First-principles data

Calculations on CrW3O12 in P1, triclinic with r²SCAN yield an enthalpy of formation of -2.09 eV atom⁻¹. Calculations on Cs3VO3S in P2_1/m, monoclinic with r2SCAN+rVV10 yield an unsigned quadrupole coupling constant (QCC) of S of 6.23 MHz and a highest nuclear quadrupole resonance frequency of sulfur of 3.12 MHz. Calculations on BaSr2Ag2Sn2 in R-3m with r²SCAN yield a Fermi-level density of states g(EF) in the presence of SOC of 0.12 per eV per atom. Calculations on GdNiO3 (gadolinium nickelate) in R-3c, rhombohedral with r2SCAN+U yield a mean Bader basin volume V_Bader of Gd of 13.9 Å3, a mean Bader basin volume V_Bader of Ni of 7.1 Å3 and a mean Bader basin volume V_Bader of O of 10.9 Å3. Calculations on TaIrSe4 in Cm, monoclinic with r2SCAN+rVV10 yield a linear pressure coefficient of Eg of -58.8 meV/GPa, a calculated volumetric deformation potential of the energy gap of 2.03 eV, a calculated direct-gap volume deformation potential aV of 2.56 eV and a bulk modulus B of 34.6 GPa. Calculations on LaCrTiO6 in P-31c with r2SCAN+U yield an electron DOS effective mass of 3.4 m0, a NC (300 K) of 1.6e+20 cm^-3, a splitting between the lowest CB and the next like-spin CB of 0.00 eV, an energy of the opposite-spin conduction band minimum above the CBM of 1.13 eV, a hole effective mass of 4.0 m0 and a hole DOS effective mass of 5.6 m0. With r²SCAN, we obtain for La2Fe2Si2C in C2/m, monoclinic a La 5d partial density of states at the Fermi level per eV per La atom of 0.24, a La 4f partial density of states at the Fermi level per eV per La atom of 0.035, a Fe 3d partial density of states at the Fermi level per eV per Fe atom of 0.35, a Si 3p partial density of states at the Fermi level per eV per Si atom of 0.10 and a C 2p partial density of states at the Fermi level per eV per C atom of 0.046. With r2SCAN+U+rVV10, we obtain for NiMnI4 in R-3m, rhombohedral an opposite-spin valence band edge below the VBM of 0.31 eV and an energy of the other spin channel's band edge above the conduction band minimum of 1.06 eV.